Computed values

Al1 Ga1 N3 Sc1 [P6$_3$mc] | CAM-B3LYP | theoretical maximum gap around the Fermi energy 7.263 eV | theoretical energy separation between the highest filled and lowest empty states 7.263 eV
Si3 Y4 Zr1 [P$\bar{3}$1m] | HSE06 | density of states N(E) averaged over approximately E$_F$ ± 0.4 eV 0.486 states/eV per atom
Ge2S2SeTe [Pm] | LDA | density of states N(E) averaged over approximately E$_F$ ± 0.4 eV 0.289 states/eV per atom
Al1 B8 Nb2 Ta1 [P6/mmm], C dopant on a B site (site 2 of 2), 1 out of 32 | PBEsol | energy of substitution 1.87 eV
YAg8 [I4/mmm] | PET-MAD-S 1.6 (machine-learned potential) | average volume per atom 18.6 Å3/atom
CsKNa2Te2 [P-3m1], (10-10) surface, 18.5 Å film | HSE12 | E$_{vac}$ − E$_{VBM}$ 4.64 eV
Ba2MgCu3As4 [P-4m2], neutral Cu vacancy (4-fold site), 30-atom cell, from the pure elements | r²SCAN | formation enthalpy 0.43 eV
C2 Ga1 Nb4 P1 [P$\bar{6}$m2] | PBEsol | average volume per atom 13.8 Å3/atom
Nb2 S5 Te3 W2 [Cm] | r2SCAN+D3(BJ) | density of states N(E) averaged over approximately E$_F$ ± 0.4 eV 0.450 states/eV per atom
Ga1 In1 Se3 [P2$_1$/m], two-dimensional crystal, 4-layer | GAM | CBM depth below vacuum 4.70 eV
(101) Co2 Se2 Tl1 surface [I4/mmm], 3.6-Å-thick slab | PBEsol+DMFT | long-time d-shell moment in the paramagnet (maximum over sites) 0.719 μB | max. d-shell μ$_{inst}$ 1.598 μB | quasiparticle mass enhancement factor m*/m$_b$ 2.008
InSb2O4Br [P4/mmm], I substituting for Br, 1 in 4 | SOGGA (remark: doubtful: it includes the strain energy of another functional's geometry) | energy of substitution 0.56 eV